First-principles data

Sr and Si co-doped wurtzite GaN (25% and 25% of cation sites, respectively), fully relaxed, one Ga<sub>24</sub>Sr<sub>12</sub>Si<sub>12</sub>N<sub>48</sub> SQS, uniform switching through the layered hexagonal (P6_3/mmc) structure by r2SCAN+rVV10 → mean displacement of the anion sublattice relative to the cation sublattice 1.251 angstrom, path-averaged Z* per anion -3.05 e
polar orthorhombic (Pca21) HfO<sub>2</sub> with Tm on 12.5% of the cation sites and compensating vacancies on 3.12% of the O sites, unstressed, a single quasi-random Hf<sub>28</sub>Tm<sub>4</sub>O<sub>62</sub> supercell, uniform P reversal in which polar and spacer layers trade places by r2SCAN+rVV10 → mean displacement of the anion sublattice relative to the cation sublattice 0.489 angstrom, path-averaged Z* per anion -1.96 e
Mg and Si co-doped wurtzite Al<sub>0.67</sub>Sc<sub>0.33</sub>N (4.17% and 4.17% of cation sites, respectively), fully relaxed, one Al<sub>28</sub>Sc<sub>16</sub>Si<sub>2</sub>Mg<sub>2</sub>N<sub>48</sub> SQS, uniform switching through the layered hexagonal (P6_3/mmc) structure by r2SCAN+rVV10 → mean displacement of the anion sublattice relative to the cation sublattice 1.062 angstrom, path-averaged Z* per anion -3.03 e
wurtzite AlN with Zn on 16.7% of the cation sites and Hf on 16.7% of the cation sites, (0001) film at +1% biaxial strain, one quasi-random Al32Zn8Hf8N48 cell, uniform polarization reversal through the layered hexagonal structure by r2SCAN+rVV10 → mean displacement of the anion sublattice relative to the cation sublattice 1.089 angstrom, path-averaged Z* per anion -3.00 e
polar orthorhombic (Pca21) Hf0.5Zr0.5O2 with Be on 3.12% of the cation sites and compensating vacancies on 1.56% of the O sites, (111) film at -2% biaxial strain, one quasi-random Zr16Hf15BeO63 cell, uniform polarization reversal with the polar and spacer layers swapping roles by r2SCAN+rVV10 → mean displacement of the anion sublattice relative to the cation sublattice 0.540 angstrom, path-averaged Z* per anion -2.00 e
polar orthorhombic (Pca21) HfO2 with Sr on 3.12% of the cation sites, compensating vacancies on 1.56% of the O sites and uncompensated vacancies on 3.12% of the O sites, stress-free, one quasi-random Hf31SrO61 cell, uniform polarization reversal with the polar and spacer layers swapping roles by r2SCAN+rVV10 → mean displacement of the anion sublattice relative to the cation sublattice 0.523 angstrom, path-averaged Z* per anion -2.00 e
oxygen-deficient ferroelectric o-phase ZrO<sub>2</sub> (Pca2_1), uncompensated, O-site vacancy fraction 1.56%, (111) film, -2% biaxial, Zr<sub>32</sub>O<sub>63</sub> cell, coherent reversal (tetragonal pathway) by r2SCAN+rVV10 → mean displacement of the anion sublattice relative to the cation sublattice 0.627 angstrom, path-averaged Z* per anion -1.98 e
polar orthorhombic ZrO<sub>2</sub> (Pca2₁) with N on 3.12% of anion sites, charge-compensated by vacancies on 1.56% of O sites, (111) film at +2% biaxial strain (Zr<sub>32</sub>O<sub>61</sub>N<sub>2</sub> cell), uniform switching through the Pbcm phase, oxygen moving across the cation layers by r2SCAN+rVV10 → mean displacement of the anion sublattice relative to the cation sublattice 0.763 angstrom, path-averaged Z* per anion -2.02 e
polar orthorhombic (Pca21) HfO<sub>2</sub> with La on 6.25% of the cation sites and compensating vacancies on 1.56% of the O sites, biaxially strained (-3%) (001) film, single Hf<sub>30</sub>La<sub>2</sub>O<sub>63</sub> SQS, coherent polarization reversal, O-crossing path through Pbcm (cation planes traversed) by r2SCAN+rVV10 → mean displacement of the anion sublattice relative to the cation sublattice 0.669 angstrom, path-averaged Z* per anion -1.96 e
polar o-HfO<sub>2</sub> co-doped on the cation sublattice with Y (6.25%) and V (6.25%), σ = 0, Hf<sub>28</sub>Y<sub>2</sub>V<sub>2</sub>O<sub>64</sub> SQS (one configuration), homogeneous P reversal through P4_2/nmc by r2SCAN+rVV10 (remark: the tetragonal structure is distorted) → mean displacement of the anion sublattice relative to the cation sublattice 0.488 angstrom, path-averaged Z* per anion -1.89 e
wurtzite AlN carrying Hf on the cation sublattice at 2.08% site occupancy and C on the anion sublattice at 2.08% site occupancy, fully relaxed, one Al<sub>47</sub>HfCN<sub>47</sub> SQS, uniform switching through the layered hexagonal (P6_3/mmc) structure by r2SCAN+rVV10 → mean displacement of the anion sublattice relative to the cation sublattice 1.158 angstrom, path-averaged Z* per anion -2.99 e